Simulation summary

## monoclinic hafnium oxide (P2_1/c), Fe_i center, charge +3, spin 3/2, about Ci symmetry, nucleus: Hf with 7 O at 2.04 to 2.29 Å, 3.8 Å from the atom with the most spin, mean of 2 alike
r²SCAN on HSE06 geometries results
atomic spin population (Voronoi partitioning): 0.002 electrons

## β-silicon nitride, C_i center, charge 0, spin 1, about Cs symmetry, nucleus: Si with 3 N at 1.71 to 1.74 Å and 1 C at 1.86 Å, 2.35 Å from the atom with the most spin
DD-PBE0 on HSE06 geometries results
atomic spin population (Voronoi partitioning): 0.054 electrons

## diamond cubic Si (Fd-3m), Ga on Si's site next to Zn on Si's site, charge 0, spin 1/2, about Cs symmetry, nucleus: Si with 4 Si at 2.35 to 2.36 Å, 3.8 Å from the atom with the most spin, mean of 2 alike
PBEsol on HSE06 geometries results
remark: probably depends on the cell's size
atomic spin population (Voronoi partitioning): 0.020 electrons

## 4H-silicon carbide (P6_3mc), Cu_Si center, 4H polytype, charge -2, spin 1/2, on the hexagonal site of Si, about Cs symmetry, nucleus: C with 4 Si at 1.88 to 1.90 Å, 4.76 Å from the atom with the most spin, mean of 4 alike
r²SCAN on HSE06 geometries results
atomic spin population (Voronoi partitioning): 0.009 electrons

## alpha-quartz silica (P3_221), P_Si–O_i complex, charge 0, spin 1/2, about C2 symmetry, nucleus: Si with 4 O at 1.61 to 1.62 Å, 3.26 Å from the atom with the most spin, mean of 2 alike
HSE06 results
atomic spin population (Voronoi partitioning): 0.000 electrons